HfMoGa (I4mm) by PET-OMat-S (machine-learned potential) -> compression modulus 154 GPa